nickel (Fm-3m) was studied in GGA-PBEsol, where its lattice constant a equals 3.464 Å, its density equals 9.383 g/cm³ and its mean distance to the nearest neighbour equals 2.449 Å. In experiments on it, a = 3.52 Å and the density is 8.9 g/cm³ (cubic, 293 K).
WMoRu6 (P-6m2) (-4.5% biaxial strain in the (11-20) plane) was studied in GGA-PBE, where its volume equals 14 Å³ per atom.
Within GGA-PBEsol, CrPd3Co2O6 (C2/m) (+1.5% biaxial strain in the (001) plane, other dimensions held) is found to have a mean distance to the nearest neighbour of 1.936 Å, a shortest distance from Cr to its first shell of neighbours of 1.952 Å and a longest distance from Cr to its first shell of neighbours of 1.952 Å.
Ta2N (P-3m1) was studied in GGA-PBEsol, where its density of states within about 0.2 eV of the Fermi level equals 0.373 states/eV per atom and its mean Fermi velocity equals 6.573 10⁵ m/s.
TaNiSi4 (R-3m) was studied in GGA-PBE, where its density equals 6.479 g/cm³, its mean distance to the nearest neighbour equals 2.373 Å, its lattice constant a equals 3.700 Å, its lattice constant c equals 22.82 Å and its mean distance from the Ta site to its 8 nearest neighbours equals 2.658 Å.
Within RPBE, PtCdPb (F-43m) is found to have a volume of 25 Å³ per atom.
Ti3CN2 (I4/mmm) was studied in GGA-PBEsol, where its density of states within about 0.2 eV of the Fermi level equals 0.345 states/eV per atom, its Drude plasma energy (mean over directions) equals 6.270 eV, its Drude plasma energy (in the basal plane) equals 6.747 eV, its Drude plasma energy (along c) equals 5.187 eV, its resistivity times mean free path, ρλ (mean over directions) equals 8.248 10⁻¹⁶ Ω m² and its resistivity times mean free path, ρλ (in the basal plane) equals 7.284 10⁻¹⁶ Ω m².
Within rVV10, AlCu (P63/mmc) is found to have a formation energy of 0.0 eV per atom. In experiments on AlCu (C2/m), the formation enthalpy is -0.212 eV/atom (298 K).
Within PET-OMAD-S+D3(BJ) (machine-learned potential), YScAlN3 (P3m1) is found to have a bulk modulus of 202 GPa.
tetragonal lead titanate (under biaxial strain of -0.8% in the (001) plane) was studied in HSE03, where its calculated smallest direct gap equals 3.612 eV.
TaMo (Pm-3m) (+1.5% biaxial strain in the (111) plane) was studied in GGA-PBE, where its calculated band gap equals 0.0 eV.
Hf2Zr2C3N (R-3m) was studied in WC, where its density of states within about 0.2 eV of the Fermi level equals 0.170 states/eV per atom.
Ca3MnAl2Si3 (P63/mmc) was studied in GGA-PBE, where its largest spin moment on one atom equals 3.250 μB.
Ni3Cu3Sn2 (Pm) was studied in GGA-PBE, where its formation energy equals -0.1 eV per atom.
fluorite-type cobalt disilicide (Fm-3m) (under biaxial strain of -1% in the (001) plane) was studied in GFN1-xTB (tight binding), where its lowest optical phonon at the zone centre (negative if imaginary) equals 294.1 cm⁻¹.
Ga2Al2As3Bi (Pm) (-1% uniaxial strain along [100]) was studied in GGA-PBE, where its volume equals 26 Å³ per atom.
Within GGA-PBEsol, Pt2Ni2GeSi (Cm) (lattice fixed to that of Pt2Pd2GeSi) is found to have a calculated band gap of 0.0 eV.
Mg4VN4 (P-43m) (under biaxial strain of +1.2% in the (110) plane) was studied in LAK, where its net magnetic moment equals 0.1 μB per atom.
Within GGA-PBEsol, a sheet of In2SeS (remark: doubtful) is found to have a calculated band gap of 1.8 eV.
Within SevenNet-0 (machine-learned potential), Ag2CuSn (Pm) is found to have a lowest optical phonon at the zone centre (negative if imaginary) of 42.49 cm⁻¹.
Within LDA, Mg2CdO3 (C2/m) (under biaxial strain of +1.5% in the (100) plane) is found to have a mean electron effective mass of 0.26 electron masses.
SnZr2WSe8 (P3m1) was studied in rev-vdW-DF2, where its formation energy equals -0.8 eV per atom.
Within GGA-PBEsol, wurtzite CdO (P63mc) is found to have a bulk modulus of 103 GPa. Experiment gives CdO (halite, Fm-3m) a bulk modulus of 148 GPa (static compression).
Within r²SCAN+D3(BJ), Sr2AlBiO6 (Fm-3m) (at 6 GPa) is found to have a mean electron effective mass of 0.25 electron masses.
An ultrathin sheet of gallium(II) sulfide was studied in LDA, where its mean electron effective mass equals 0.20 electron masses.
Within PET-OMAD-S (machine-learned potential), Ba2Ag2CS (P-6m2) (remark: without LO-TO splitting) is found to have a highest zone-center phonon frequency of 238 cm⁻¹.
GeCO4 (F-43m) was studied in GGA-PBEsol (remark: doubtful: two programs disagree under PBEsol), where its shear modulus (Hill average) equals 28.52 GPa, its Young's modulus (Hill average) equals 80.64 GPa, its elastic constant C44 equals 38.51 GPa, its Poisson's ratio (Hill average) equals 0.414 and its longitudinal speed of sound in a polycrystal equals 8.402 km/s.
Within GGA-PBEsol, CoMnSb (I-4m2) (remark: not the ground state) is found to have a density of 8.196 g/cm³, a mean distance to the nearest neighbour of 2.494 Å, a lattice constant a of 4.091 Å, a lattice constant c of 5.706 Å and a mean distance from the Co site to its 8 nearest neighbours of 2.494 Å.
ordered In0.5Ga1.5O3 (R3) (under uniaxial strain of -1.5% in the [0001] direction) was studied in GGA-PBEsol, where its lattice constant a equals 5.154 Å, its lattice constant c equals 13.49 Å, its density equals 6.740 g/cm³, its mean distance to the nearest neighbour equals 1.953 Å, its shortest distance from O to its first shell of neighbours equals 1.927 Å and its longest distance from O to its first shell of neighbours equals 2.265 Å.
1T-platinum diselenide (P-3m1) was studied in r²SCAN+rVV10, where its density equals 9.196 g/cm³, its mean distance to the nearest neighbour equals 2.518 Å, its lattice constant a equals 3.734 Å, its lattice constant c equals 5.279 Å and its mean distance from the Se site to its 3 nearest neighbours equals 2.518 Å. Experimentally, it has a density of 9.53 g/cm³ and a = 3.724, c = 5.062 Å (trigonal, C6).
TiHfCN (Cm) was studied in PET-MAD-S 1.6 (machine-learned potential) (remark: without LO-TO splitting), where its highest zone-center phonon frequency equals 689 cm⁻¹.
Within GGA-PBE, Fe23B3C3 (R3m) is found to have a lattice constant a of 7.442 Å and a lattice constant c of 18.24 Å.